Phosphorus at the sulfur position (P$_\text{S}$) in zinc-blende CdS was studied in DFT (r2SCAN), where its distance between P and its nearest neighbor S in the +2 charge state equals 2.11 angstrom, its phosphorus displacement from the lattice site in the +2 charge state equals 1.10 angstrom, its distance between P and its nearest neighbor S in the +1 charge state equals 2.21 angstrom, its phosphorus displacement from the lattice site in the +1 charge state equals 0.71 angstrom, its distance between P and its nearest neighbor Cd in the 0 charge state equals 2.49 angstrom and its phosphorus displacement from the lattice site in the 0 charge state equals 0.05 angstrom.